Simulation summary

Crystal, Symmetry, System, Method, Remark, Result
TaW₂(101̄0) slab, P3̄m1, 7.9 Å film, WC, -, work function 4.42 eV
Ti2VW3N6, Imm2, -, LAK, doubtful: it includes the strain energy of another functional's geometry, formation energy -0.99 eV per atom
HgCd₂SeTe₂(112̄0) slab, P3m1, 4.5 Å film, PBEsol, -, mean distance to the nearest neighbour 2.664 Å; distance between the film's outermost nuclei 2.971 Å; shortest distance between two atoms 2.571 Å
MgZnGeSiO6, R3, -, WC, -, hole mass (harmonic mean over directions) 2.871 m_e
NiCo₂RuSi₈, P2/m, -, PET-OMat-S (machine-learned potential), -, formation energy -0.39 eV per atom
CsCl-type RbI, Pm3̄m, "Se(I), 1 in 16", MACE-MPA-0+D3(BJ) (machine-learned potential), -, substitution energy 2.18 eV
HfNbVTiO8, Pmmm, -, PBEsol, -, mean distance from V to its 6 nearest neighbours 1.986 Å
1T-PtSe₂, P3̄m1, "2D sheet, 1 layer", PBEsol, -, ionization potential 5.61 eV